DFT (r2SCAN) predicts that BaPd (space group P63/mmc) has a mean atomic volume of 31.1 Å^3/atom. DFT (r2SCAN) predicts that NbZn4Zr (space group F-43m) has a mean atomic volume of 15.7 Å^3/atom. DFT (r2SCAN) gives ZrBe13 (space group Fm-3c) a mean atomic volume of 8.9 Å^3/atom. DFT (r2SCAN) gives CuGaZr6 (space group Pm-3) a mean atomic volume of 20.3 Å^3/atom.